Simulation summary

Compound & System & Method & Remark & Thermodynamic energy threshold E_thr at 0 K [eV] \\
\hline
gas-phase dissociative ionization e⁻ + P(OMe)2 → P(OMe)⁺ + OCH3 + 2 e⁻ & - & CCSD(T)//ωB97X-D3(BJ) & not checked against measurements & 11.52 \\
the gas-phase dissociative electron attachment e⁻ + RuHCl → RuCl + H⁻ & - & PBE0-D3(BJ)//ωB97X-D3(BJ) & not checked against measurements; a ground state's spin is unsure & 1.77 \\
dissociative (e,2e) reaction of gas-phase TaBr5 leading to neutral TaBr4 and the Br⁺ ion & - & ωB97M-V//ωB97X-D3(BJ) & not checked against measurements & 14.32 \\
dissociative (e,2e) reaction of gas-phase NbOF2 leading to neutral NbF2 and the O⁺ ion & - & CCSD(T)//ωB97X-D3(BJ) & not checked against measurements; a large triples correction & 20.83 \\
gas-phase dissociative electron attachment e⁻ + VO(OiPr) → V(OiPr)⁻ + O & - & r2SCAN-D4//ωB97X-D3(BJ) & not checked against measurements & 5.96 \\
Br⁻ production by DEA to gas-phase RuO2Br with RuO2 as the neutral fragment & - & CCSD(T)//ωB97X-D3(BJ) & not checked against measurements; some of this molecule's thresholds have a large triples correction & -0.45 \\
gas-phase ion-pair formation e⁻ + SnMe2F2 → SnMe2F⁺ + F⁻ + e⁻ & - & ωB97M-V//ωB97X-D3(BJ) & not checked against measurements & 8.93 \\
gas-phase dissociative ionization e⁻ + GeEtCl2 → GeEtCl + Cl⁺ + 2 e⁻ & - & CCSD(T)//ωB97X-D3(BJ) & not checked against measurements & 15.53 \\
gas-phase dissociative ionization e⁻ + Mo(NtBu)2 → Mo(NtBu) + NtBu⁺ (rearranged) + 2 e⁻ & - & ωB97M-V//ωB97X-D3(BJ) & not checked against measurements; a ground state's spin is unsure & 10.55 \\
gas-phase ion-pair formation e⁻ + Ir(EtCp)(CO)2 → Ir(CO)2⁻ + EtCp⁺ + e⁻ & - & r2SCAN-D4//ωB97X-D3(BJ) & not checked against measurements; a ground state's spin is unsure & 9.58 \\
gas-phase dissociative electron attachment e⁻ + Cu(acac) → Cu + acac⁻ & acac: acetylacetonato & PBE0-D3(BJ)//ωB97X-D3(BJ) & not checked against measurements & 0.55 \\
electron-impact cracking of CClI3 gas to CI3⁺ + Cl + 2e⁻ & - & r2SCAN-D4//ωB97X-D3(BJ) & - & 10.03 \\
the gas-phase dissociative electron attachment e⁻ + ScHEt2 → ScHEt⁻ + C2H5 & - & ωB97M-V//ωB97X-D3(BJ) & not checked against measurements; spin-contaminated & 2.21 \\
the gas-phase dissociative ionization e⁻ + GaPhCl2 → GaPhCl + Cl⁺ + 2 e⁻ & - & r2SCAN-D4//ωB97X-D3(BJ) & not checked against measurements & 17.40 \\
gas-phase dissociative ionization e⁻ + CuCp(NMe3) → CuCp + NMe3⁺ + 2 e⁻ & - & r2SCAN-D4//ωB97X-D3(BJ) & not checked against measurements & 9.26 \\
gas-phase dissociative ionization e⁻ + Al(nPr)Cl2 → Al(nPr)Cl⁺ + Cl + 2 e⁻ & - & r2SCAN-D4//ωB97X-D3(BJ) & not checked against measurements & 11.64 \\
formation of the MoBr⁺/O⁻ ion pair in electron collisions with free MoOBr molecules & - & r2SCAN-D4//ωB97X-D3(BJ) & not checked against measurements & 12.99 \\
formation of the HCOF⁺/H⁻ ion pair in electron collisions with free CH2FO molecules & parent molecule: fluoromethoxy radical & CCSD(T)//ωB97X-D3(BJ) & not checked against measurements & 11.96 \\
electron-impact cracking of GaHFCl gas to GaHCl⁺ + F + 2e⁻ & - & PBE0-D3(BJ)//ωB97X-D3(BJ) & not checked against measurements & 12.84 \\
gas-phase ion-pair formation e⁻ + c-Si6H12 → H11Si6⁺ (SMILES [SiH]1[SiH2][SiH2][SiH2][SiH2][SiH2]1) + H⁻ + e⁻ & parent molecule: cyclohexasilane & B2GP-PLYP-D3(BJ)//ωB97X-D3(BJ) & not checked against measurements & 9.49 \\
gas-phase dissociative ionization e⁻ + MoCl4(NCMe)2 → MoCl3(NCMe)2 + Cl⁺ + 2 e⁻ & NCMe: acetonitrile & ωB97M-V//ωB97X-D3(BJ) & not checked against measurements & 15.76 \\
F⁻ production by DEA to gas-phase SbF3 with SbF2 as the neutral fragment & - & r2SCAN-D4//ωB97X-D3(BJ) & not checked against measurements & 1.69 \\
the gas-phase dissociative electron attachment e⁻ + ZnH(SiH3) → ZnH⁻ + SiH3 & - & ωB97M-V//ωB97X-D3(BJ) & not checked against measurements & 2.16 \\
dissociative attachment process e + SbH2Br → H + SbHBr⁻ in the gas phase & - & B2GP-PLYP-D3(BJ)//ωB97X-D3(BJ) & not checked against measurements & 0.95 \\
gas-phase dissociative ionization e⁻ + NHiPr → NiPr + H⁺ + 2 e⁻ & parent molecule: isopropylaminyl radical & r2SCAN-D4//ωB97X-D3(BJ) & not checked against measurements & 17.17 \\
gas-phase ion-pair formation e⁻ + Si(NMe2)3(NEtMe) → Si(NMe2)2(NEtMe)⁺ + NMe2⁻ + e⁻ & - & r2SCAN-D4//ωB97X-D3(BJ) & not checked against measurements & 8.39 \\
gas-phase dissociative ionization e⁻ + TeMe(SMe) → Te(SMe)⁺ + CH3 + 2 e⁻ & - & B2GP-PLYP-D3(BJ)//ωB97X-D3(BJ) & not checked against measurements; a ground state's spin is unsure & 10.20 \\
gas-phase dissociative ionization e⁻ + AlH(NEtMe2) → AlH + NEtMe2⁺ + 2 e⁻ & - & CCSD(T)//ωB97X-D3(BJ) & not checked against measurements & 8.45 \\
formation of the PdI⁺/I⁻ ion pair in electron collisions with free PdI2 molecules & - & CCSD(T)//ωB97X-D3(BJ) & not checked against measurements; a ground state's spin is unsure & 7.45 \\
electron-impact cracking of MgHCl gas to MgH⁺ + Cl + 2e⁻ & - & r2SCAN-D4//ωB97X-D3(BJ) & not checked against measurements & 11.91 \\
gas-phase dissociative electron attachment e⁻ + Si(SiMe3)Cl2 → SiCl2 + SiMe3⁻ & - & PBE0-D3(BJ)//ωB97X-D3(BJ) & not checked against measurements & 1.23 \\
gas-phase dissociative electron attachment e⁻ + ZnCl(dmp) → Zn(dmp) + Cl⁻ & dmp: 3-dimethylaminopropyl & B2GP-PLYP-D3(BJ)//ωB97X-D3(BJ) & not checked against measurements & 1.37 \\